At the hybrid DFT (HSE06) level, Sn₂SeS (Pm) shows a calculated band gap of 0.6 eV.
According to DFT (r2SCAN), Ca₃PN₃ (P4/mmm) has a density of 3.002 g/cm³, a mean distance to the nearest neighbour of 2.041 Å, a lattice constant a of 3.549 Å, a lattice constant c of 8.486 Å and a mean distance from the P site to its 2 nearest neighbours of 1.615 Å.
At the hybrid DFT (HSE06) level, SrSnNb2O8 (C2/m) shows a calculated smallest direct gap of 5.935 eV.
At the DFT (PBEsol) level, In₂TiO₅ (Cmcm) (remark: without LO-TO splitting) shows a top optical phonon of 769 cm⁻¹.